transition-state theory with Eckart tunneling on ωB97M-V//ωB97X-D3(BJ) predicts that GeCl4 + HCOOH → GeCl3OCHO + HCl (gas-phase protonolysis) (remark: this method missed its lab check on rates) has a log10 k_HPL at 100 °C (k in cm³/molecule/s) of -24.9, a log10 k_HPL at 200 °C (k in cm³/molecule/s) of -22.6, a log10 k_HPL at 300 °C (k in cm³/molecule/s) of -21.1 and a log10 k_HPL at 400 °C (k in cm³/molecule/s) of -20.1.

TASK on r2SCAN geometries gives Si-doped InP (F-43m, 3.1×10²⁰ cm⁻³, 1.56% of In sites substituted) (periodic array of neutral dopants, at the undoped r2SCAN+rVV10 lattice, no spin-orbit coupling) (remark: not checked against measurements) a theoretical EC − EV of the undoped host of 1.814 eV.

RPBE on PBEsol geometries predicts that Mn solute substituting for Au at the 60° dislocation with Burgers vector 1/2⟨110⟩ in gold (space group Fm-3m, cubic) (Burgers vector 1/2⟨110⟩, line along ⟨110⟩, glide plane (111), one defect per 8.7 Å of line) (remark: the same calculation in r2SCAN missed its lab check in other metals; only the best place tried, as it's hardly bound or is repelled) has a segregation energy to the dislocation, sign chosen so that positive means attraction of 0.00 eV.

LDA predicts that t-ZrO2 (P42/nmc) (clamped to the polar phase's (011) plane at -1% biaxial strain, in its own lowest orientation) (remark: not checked against measurements) has a tr(ε∞)/3 of 5.57.

CCSD(T)//ωB97X-D3(BJ) gives gaseous SiHF2 (name: difluorosilyl radical) (remark: not checked against measurements) a vertical ionization potential of 9.64 eV, a vertical EA of 1.08 eV and a vertical detachment energy of the anion of 2.31 eV.

r2SCAN with semicore states gives a Zn atom (bonded to 4 O at 1.93 to 2.04 Å) in amorphous indium gallium zinc oxide with an atomic ratio of In:Ga:Zn = 5:1:6 (defect-free, quenched sample 4) (remark: such values missed their lab check; a learned potential made the glass) an electric quadrupole interaction constant C_Q(⁶⁷Zn) of -20.7 MHz.

a mean-field microkinetic model on optB88-vdW//rev-vdW-DF2 (worse than guessing on published processes) gives thermal atomic layer deposition of IrSi from sequential IrCl(CO)3 and SiH2Cl2 pulses on the silicon-terminated IrSi(011) surface (lattice parameters b < a < c) (doses: 10 Pa for 2 s then 100 Pa for 10 s, with 5 s purges) (remark: this model missed its lab check; growth from the precursor alone may be false; the model has no sink for the precursor's carbon, so any that stays limits growth; some by-products' volatility is assumed; saturation is unsure, as dense layers rebuild the surface; self-limited growth; the amount may depend on the film's assumed reach) a net Ir atom uptake per ALD cycle at 300 °C of 13 atoms/nm² and a net Si atom uptake per ALD cycle at 300 °C of 12 atoms/nm².

r2SCAN with semicore states gives an O atom (bonded to 2 In and 1 Ga at 2.00 to 2.12 Å) in amorphous indium gallium zinc oxide with an atomic ratio of In:Ga:Zn = 2:2:1 (defect-free, quenched sample 6) (remark: such values missed their lab check; a learned potential made the glass) a C_Q(¹⁷O) of 3.42 MHz.

PBE0-D3(BJ)//ωB97X-D3(BJ) predicts that gas-phase abstraction from InCl3 by CH3 to form InCl2 and CH3Cl has a heat of reaction ΔH at 298 K of -0.3 kJ mol⁻¹.

transition-state theory on optB88-vdW//r2SCAN+rVV10 gives the reaction Ru(EtCp)(dmpd) → Ru(dmpd)* + EtCp* (Ru(EtCp)(dmpd) = (2,4-dimethylpentadienyl)(ethylcyclopentadienyl)ruthenium) at a full inhibitor layer of trimethoxy(propyl)silane (bound by Si(nPr)(OMe)3 → SiC5H13O2* + CH3O*; 1.7 per nm²) on clean TiN(100) surface (1.78 nm² cell, gas at 10 Pa) (remark: not checked against measurements; a product has no bond to the surface, and might desorb; a spectator ligand has slipped on or left its metal; from a constrained structure, not a true saddle; its electronic state is in doubt; the product can fall back, so it assumes a further step that takes 1 s; with estimated vibrations) a log10(net TOF / s⁻¹) at 150 °C, without competing reactions of -30.2, a log10(net TOF / s⁻¹) at 250 °C, without competing reactions of -24.7 and a log10(net TOF / s⁻¹) at 350 °C, without competing reactions of -22.0.

r2SCAN+rVV10//rev-vdW-DF2 predicts that SiH3 adsorbed on Ru(0001) with an O precoverage of 7.9 nm⁻² (1.02 nm² cell) (remark: the same calculation in rev-vdW-DF2 missed its lab check on clean surfaces) has an E_form using SiH4 gas and H2 gas as references of -1.96 eV and a change in E_ads with respect to the pristine surface (positive = less strongly bound) of 1.02 eV.

DD-r2SCAN + one-dimensional multiphonon theory with HSE06 coupling predicts that a nearest-neighbor V_N–V_Si pair in beta-silicon nitride (on the N site with 3 Si neighbours at a mean 1.73 Å, net spin 2 μB at charge +1 and 1 μB at charge 0) (remark: the carrier changes its orbital on the way; from an extrapolated curve; such values missed their lab check badly, and real capture can be far faster) has a σp (direct multiphonon, 300 K, q = 0) of 1e-15 cm².

HSE06+rVV10 on r2SCAN+rVV10 geometries predicts that isolated Y atom on substrate-free 1H-WS2 single layer with a through-thickness S divacancy, one S atom missing from each face at the same lateral site (remark: not checked against measurements) has an out-of-plane migration barrier through the layer from the landing site of 6.31 eV.

PBEsol gives random vacancies on the Si sublattice of trimolybdenum silicide (space group Pm-3n, cubic) (12.0 per 100 lattice sites, or 48% of the Si sites) an rms displacement u_rms of atoms from their lattice sites of 0.07 Å and a largest principal strain against the perfect crystal at equal volume (in any cell, uncertain by up to 2 points) of 0.5 %.

ωB97X-D3(BJ) predicts that gaseous GeCl2(OH2)⁻ (doublet, in loosely held pieces, anion of: aquadichlorogermanium) has a ZPVE of 0.709 eV, a harmonic wavenumber of the lowest-frequency vibration of 21 1/cm and a highest ν_harm of 3821 1/cm.

ωB97X-D3(BJ) predicts that gaseous Ru(dmae)2⁻ (doublet, anion of: bis(2-dimethylaminoethoxo)ruthenium) has a Hirshfeld partial charge on ruthenium of 0.06 e, a Hirshfeld charge on each 2-dimethylaminoethoxo ligand of -0.53 e, a Hirshfeld spin population ρ_spin(Ru) of 0.90 and a Hirshfeld spin population on each 2-dimethylaminoethoxo ligand of 0.05.